{"compound": "Ce3Cl3O6Ta", "space_group": "P6_3/m", "system": "+2.4% biaxial strain in the (0001) plane, other dimensions held", "method": "PBEsol", "mean distance to the nearest neighbour [Å]": 2.305, "shortest distance from Ce to its first shell of neighbours [Å]": 2.307, "longest distance from Ce to its first shell of neighbours [Å]": 2.663}
{"compound": "CdMgO6Sn2", "space_group": "R3", "system": "+1% biaxial strain in the (0001) plane, other dimensions held", "method": "PBEsol+D3", "electron effective mass [m_e]": 0.21}
{"compound": "F2SZr", "space_group": "P4/mmm", "method": "PET-OMAD-S (machine-learned potential)", "elastic constant C44 [GPa]": 20.93, "Poisson's ratio (Hill average)": 0.305, "longitudinal speed of sound in a polycrystal [km/s]": 6.777, "transverse speed of sound in a polycrystal [km/s]": 3.591, "elastic Debye temperature [K]": 433.1}
{"compound": "NbRb2S6Ta", "space_group": "Fm-3m", "method": "PBE", "lowest optical phonon at the zone centre (negative if imaginary) [cm⁻¹]": -110.6}